[DFT-r2SCAN] Sc6S5 (110) [C2/m, #12], film thickness 5.2 Å: electron work function = 2.89 eV
[DFT-HSE06] InSbTe2, isolated sheet: electron work function = 3.98 eV
[DFT-PBEsol] Ba2SrZn (110) [P4mm, #99], film thickness 5.7 Å: electron work function = 2.50 eV
[DFT (LDA)] YRh2B2C (100) [I4/mmm, #139], film thickness 7.5 Å: electron work function = 4.69 eV